Computed values

Within GGA-PBE, orthorhombic tantalum tungsten boride (Ta₂WB₄) [Immm, no. 71] is found to have an E_form of -0.54 eV per atom.
rhombohedral Hf-Nb-Co compound HfNb₃Co₈ [R3m, no. 160] was studied in r²SCAN, where its E_form equals -0.11 eV per atom.
tetragonal iridium indium iodide (IrIn₄I) [P4/nbm, no. 125] was studied in r²SCAN, where its E_form equals -0.15 eV per atom.
rhombohedral Gd-Pt-Au compound GdPtAu₄ [R3m, no. 160] was studied in r²SCAN, where its E_form equals -0.56 eV per atom.